Computed values

O₉YZr₄ (No. 1), substitutional sulfur impurity at the oxygen site (site 4 of 9), 5.56% S | r2SCAN (remark: doubtful: the average over energy may be far from the value at the Fermi level itself, and can even change the other way) | DOS within ~0.4 eV of EF: 0.194 states/eV per atom
FeCo2Ga (Fm-3m) | r2SCAN | DOS within ~0.4 eV of EF: 0.424 states/eV per atom | spin polarisation of the electronic states near the Fermi level: -14.79 % | highest spin moment of any atom: 2.902 Bohr magnetons
Ga₇PdY₂ (No. 115), neutral yttrium vacancy, 30-atom cell | PBEsol | DOS within ~0.4 eV of EF: 0.309 states/eV per atom
BNiRh₂Sc (No. 123), neutral scandium vacancy, 30-atom cell | HSE06 | DOS within ~0.4 eV of EF: 0.480 states/eV per atom
Al₄CoRh₂ (No. 123), neutral cobalt antisite on the rhodium site (site 2 of 2), 28-atom cell | HSE12 | DOS within ~0.4 eV of EF: 0.262 states/eV per atom
Al₃Pd (No. 11) | LDA | DOS within ~0.4 eV of EF: 0.278 states/eV per atom
Ge₂SbSc₄ (No. 122), substitutional silicon impurity at the germanium site, 1 in 8 | SOGGA | DOS within ~0.4 eV of EF: 0.744 states/eV per atom
PtSeTe (No. 156), neutral selenium antisite on the platinum site (site 2 of 5), 45-atom cell | r²SCAN+D3(BJ) | DOS within ~0.4 eV of EF: 0.318 states/eV per atom